## TiMnRh2 (Pmmm)
MS0 results
average DOS within approximately ±0.4 eV of the Fermi level: 0.385 states/eV per atom
maximum spin magnetic moment on a single atom: 3.759 μ_B

## TiNbZn4 (F-43m)
HSE12 results
calculated bandgap energy: 0.00 eV

## RuCuCo (P3m1)
PET-OMat-S (machine-learned potential) results
lowest zone-center optical phonon frequency (negative if imaginary): 64.64 cm-1

## LiAlTiSe4 (I-4)
SevenNet-l3i5+D3(BJ) (machine-learned potential) results
formation energy: -0.95 eV per atom

## tungsten(IV) selenide (P-6m2), at 1 gigapascals
LDA results
electron band mass: 0.47 mₑ

## PbHg3SSe3 (P3m1), -4.5% (0001) biaxial strain
PBE0 results
remark: doubtful
calculated bandgap energy: 1.24 eV

## hexagonal mercury monoxide, +0.75% (10-10) biaxial strain
rev-vdW-DF2 results
remark: doubtful: the differences between the cells may be largely numerical noise or rounding
electron band mass: 1.72 mₑ

## Fe8Co4PbGe3 (P-43m)
SevenNet-l3i5 (machine-learned potential) results
shear modulus (VRH average): 28.06 GPa
aggregate Young's modulus Y (VRH): 78.23 GPa
elastic stiffness c11: 124.1 GPa
elastic stiffness c12: 122.6 GPa
elastic stiffness c44: 89.90 GPa
polycrystalline Poisson's ratio ν (Hill average): 0.394

## GdNi4Ga2Al (R-3m)
r²SCAN results
average DOS within approximately ±0.2 eV of the Fermi level: 0.489 states/eV per atom
spin polarisation near the Fermi level: -12.84 %
maximum spin magnetic moment on a single atom: 6.869 μ_B

## MnCo2In (Fm-3m)
WC results
total magnetic moment per atom: 1.13 μB/atom

## HfTiZr4Si4 (P4/m)
rev-vdW-DF2 results
average DOS within approximately ±0.2 eV of the Fermi level: 0.892 states/eV per atom

## BaZnPbGa2 (Imm2)
GGA-PBEsol results
lowest zone-center optical phonon frequency (negative if imaginary): 47.16 cm-1